Computed values

HSE12 predicts that a (010)-oriented surface of CaPtSi (Pnma) (4.3 Å thin film) (remark: doubtful) has a workfunction of 2.76 eV.
LDA predicts that neutral Vac$_\text{V}$ (next to 12 V and 2 Zn) in V$_{8}$Zn (I4/mmm) (27-site supercell) has a mean density of states in a window of roughly ±0.4 eV centred on E$_{F}$ of 1.329 states/eV per atom.
r2SCAN gives Ta3WTi2C6 (P-1) a unit cell dimension a of 3.116 Å, a unit-cell parameter b of 5.377 Å and a unit-cell parameter c of 8.238 Å.
WC predicts that Ge$_\text{Si}$ (3-fold site) in Ca$_{2}$RuSi$_{2}$ (C2/m) (on 1 of 12 sublattice sites) has a mean density of states in a window of roughly ±0.4 eV centred on E$_{F}$ of 0.529 states/eV per atom.